Crystal; System; Functional; Remark; Result
polar o-phase (Pca21) ZrO₂ (011) film with 8 layers of metal ions and vacuum on both sides; polar axis: c, cell: 1x2 (76 Å²), positive face: F⁻ added, negative face: F replaces O, 1 of each per cell; r²SCAN+rVV10; "not checked against measurements; it may have no barrier to the lower form; only metastable; the k-mesh can miss a band edge"; "electron affinity χ of the positively poled surface, referenced to the bulk conduction band minimum 3.22 eV; χ (bulk CBM, P⁻ surface) 3.03 eV"
free-standing slab model of the anatase (I41/amd) TiO₂ (101) surface containing 4 cation layers; 2×1 slab model with a 39 Å² cross section, 2 H₂O added to each of its two faces; one-shot HSE06 on r²SCAN+rVV10 orbitals and geometries; "not checked against measurements; sensitive to the arrangement of H; one-shot gaps come out too wide in this compound; the k-mesh can miss a band edge"; electron affinity E_vac − EC (bulk EC, avg. of both faces) 3.29 eV
unsupported 8-cation-layer Hf₀.₅Zr₀.₅O₂ (1̄01) slab cleaved from the monoclinic P21/c phase; ordered in alternate Hf and Zr planes, both in-plane lattice constants strained by -3%, zero adsorbate coverage; HSE06 on r²SCAN+rVV10 geometries; "not checked against measurements; the k-mesh can miss a band edge"; electron affinity E_vac − EC (bulk EC, avg. of both faces) 2.24 eV
unsupported 6-cation-layer HfO₂ (001) slab cleaved from the monoclinic P21/c phase; H₂O uptake: 4 per 26 Å² per face; r²SCAN+rVV10; "not checked against measurements; some molecules are loosely bound and turn easily; sensitive to the arrangement of H; the k-mesh can miss a band edge"; electron affinity E_vac − EC (bulk EC, avg. of both faces) 2.18 eV
free-standing wz-GaN(101̄0) (bulk space group P6_3mc, thickness of 6 cation layers); 2×1 slab model with a 33 Å² cross section, 2 HCl added to each of its two faces; one-shot HSE06 on r²SCAN+rVV10 orbitals and geometries; "not checked against measurements; sensitive to the arrangement of H; the k-mesh can miss a band edge"; electron affinity E_vac − EC (bulk EC, avg. of both faces) 5.04 eV
a free-standing (100) film of 8 cation layers cut from rock salt (Fm-3m) MgO; 2×2 cell, with 1 × (O replaced by 2 Cl) on each face per 35 Å² cell; one-shot HSE06 on r²SCAN+rVV10 orbitals and geometries; "not checked against measurements; the k-mesh can miss a band edge"; electron affinity E_vac − EC (bulk EC, avg. of both faces) 2.79 eV
a free-standing (01-12) film of 8 cation layers cut from α (corundum, R-3c) Al2O3; indexed on a 4.8 × 4.8 × 13.0 Å cell, with 2 H2O taken up on each face per 24 Å² cell; r²SCAN+rVV10; "not checked against measurements; sensitive to the arrangement of H; the k-mesh can miss a band edge"; electron affinity E_vac − EC (bulk EC, avg. of both faces) -0.41 eV
free-standing wz-AlN(112̄0) (bulk space group P6_3mc, thickness of 10 cation layers); bare surfaces; r²SCAN+rVV10; "not checked against measurements; the k-mesh can miss a band edge"; electron affinity E_vac − EC (bulk EC, avg. of both faces) 1.30 eV
freestanding (100)-oriented film of SnO₂ in the α-PbO₂ structure (Pbcn, 8 cation layers thick); Miller indices referred to a 4.7 × 5.7 × 5.2 Å cell, clean surface; one-shot HSE06 on r²SCAN+rVV10 orbitals and geometries; "not checked against measurements; a one-shot gap may be too wide; the k-mesh can miss a band edge"; electron affinity E_vac − EC (bulk EC, avg. of both faces) 6.58 eV
a free-standing (10-10) film of 3 cation layers cut from hexagonal (P-3m1) La2O3; indexed on a 3.9 × 3.9 × 6.1 Å cell, bare; one-shot HSE06 on r²SCAN+rVV10 orbitals and geometries; "not checked against measurements; the k-mesh can miss a band edge"; electron affinity E_vac − EC (bulk EC, avg. of both faces) 0.76 eV
a free-standing (-201) film of 6 cation layers cut from β (C2/m) Ga2O3; indexed on a 12.2 × 3.0 × 5.8 Å cell, 2×1 cell, with 2 HF taken up on each face per 45 Å² cell; r²SCAN+rVV10; "not checked against measurements; sensitive to the arrangement of H; the k-mesh can miss a band edge"; electron affinity E_vac − EC (bulk EC, avg. of both faces) 4.14 eV